Simulation summary

According to r2SCAN, Li$_{17}$In$_{21}$O$_{40}$ (space group Cm) has a B$_0$ of 110 GPa. At the r2SCAN level, TbMnSi (space group P4/nmm) shows a B$_0$ of 86 GPa. At the r2SCAN level, Ho$_2$NiSn$_6$ (space group Cmmm) shows a B$_0$ of 71 GPa. At the r2SCAN level, Be4TaN4 (space group P63/mmc) shows a B$_0$ of 237 GPa. According to r²SCAN+rVV10, Ag₁₅AlSn₇TcSe₈S₁₆ (space group P1, no. 1) has a B$_0$ of 44 GPa. At the r2SCAN level, Mo$_{20}$FeSi$_{42}$ (space group P2) shows a B$_0$ of 218 GPa. At the r2SCAN level, Cs$_3$Cu$_3$Mg$_2$ZnTe$_6$ (space group Imm2) shows a B$_0$ of 25 GPa. According to r2SCAN, Pd6B (space group C2/c) has a B$_0$ of 173 GPa.